Simulation summary

Within r²SCAN+rVV10, Cs₃YAc₂Se₆ (C2/m, no. 12) is found to have an electron occupation of the 4p subshell per selenium atom of 4.9 and a selenium 4p band centre (filled states only, valence band top at zero) of -1.03 eV.
Within r2SCAN, Ca₂Au₃Ge₂ (C2/m, no. 12) is found to have an electron occupation of the 5d subshell per gold atom of 9.7, an occupied Au 5d band centre relative to EF of -4.91 eV, an electron occupation of the 4s subshell per germanium atom of 1.7, an occupied Ge 4s band centre relative to EF of -8.54 eV, an electron occupation of the 4p subshell per germanium atom of 3.5 and an occupied Ge 4p band centre relative to EF of -2.95 eV.
RhPtGe₂ (P2₁/m, no. 11) was studied in r2SCAN, where its electron occupation of the 4p subshell per germanium atom equals 2.6 and its occupied Ge 4p band centre relative to EF equals -4.22 eV.
Pb2CdUS6 (R3) was studied in r²SCAN+rVV10, where its electron occupation of the 5f subshell per uranium atom equals 2.8, its uranium 5f band centre (filled states only, valence band top at zero) equals -1.08 eV, its electron occupation of the 3p subshell per sulfur atom equals 4.6 and its sulfur 3p band centre (filled states only, valence band top at zero) equals -1.79 eV.
Within r2SCAN, La₂Rh₃AuAs₄ (P4̄m2, no. 115) is found to have an electron occupation of the 5d subshell per gold atom of 9.5, an occupied Au 5d band centre relative to EF of -5.27 eV, an electron occupation of the 4s subshell per arsenic atom of 1.6, an occupied As 4s band centre relative to EF of -11.80 eV, an electron occupation of the 4p subshell per arsenic atom of 3.5 and an occupied As 4p band centre relative to EF of -4.11 eV.
Sc₄HfZr₃ (Pmn2₁, no. 31) was studied in r2SCAN, where its electron occupation of the 3d subshell per scandium atom equals 1.8, its occupied Sc 3d band centre relative to EF equals -0.93 eV, its electron occupation of the 5d subshell per hafnium atom equals 3.1, its occupied Hf 5d band centre relative to EF equals -1.21 eV, its electron occupation of the 4d subshell per zirconium atom equals 3.2 and its occupied Zr 4d band centre relative to EF equals -1.22 eV.
TiWB₄ (Immm, no. 71) was studied in r2SCAN, where its electron occupation of the 3d subshell per titanium atom equals 2.9, its occupied Ti 3d band centre relative to EF equals -3.90 eV, its electron occupation of the 5d subshell per tungsten atom equals 4.9, its occupied W 5d band centre relative to EF equals -4.75 eV, its electron occupation of the 2p subshell per boron atom equals 2.6 and its occupied B 2p band centre relative to EF equals -6.58 eV.
Ag₃CrF₆ (R3̄c, no. 167) was studied in r²SCAN+U, where its electron occupation of the 4d subshell per silver atom equals 10, its silver 4d band centre (filled states only, valence band top at zero) equals -0.82 eV, its electron occupation of the 3d subshell per chromium atom equals 3.9, its chromium 3d band centre (filled states only, valence band top at zero) equals -2.32 eV, its electron occupation of the 2p subshell per fluorine atom equals 5.7 and its fluorine 2p band centre (filled states only, valence band top at zero) equals -4.10 eV.
Within r2SCAN, Sr2Rh4SnBi3 (P-4m2) is found to have an electron occupation of the 6s subshell per bismuth atom of 1.7, an occupied Bi 6s band centre relative to EF of -11.61 eV, an electron occupation of the 6p subshell per bismuth atom of 3.5 and an occupied Bi 6p band centre relative to EF of -3.48 eV.
Within r2SCAN, La5CoAu2 (Pbam) is found to have an electron occupation of the 5d subshell per gold atom of 9.5 and an occupied Au 5d band centre relative to EF of -4.96 eV.
Within r²SCAN+rVV10, RbAgBiBr₆ (C2, no. 5) is found to have an electron occupation of the 4p subshell per rubidium atom of 6.0, a rubidium 4p band centre (filled states only, valence band top at zero) of -9.47 eV, an electron occupation of the 4d subshell per silver atom of 9.6, a silver 4d band centre (filled states only, valence band top at zero) of -3.24 eV, an electron occupation of the 6s subshell per bismuth atom of 2.0 and a bismuth 6s band centre (filled states only, valence band top at zero) of -9.44 eV.
CaP2S6 (C2/c) was studied in r2SCAN, where its electron occupation of the 3p subshell per phosphorus atom equals 2.8, its electron occupation of the 3p subshell per sulfur atom equals 4.6 and its sulfur 3p band centre (filled states only, valence band top at zero) equals -2.41 eV.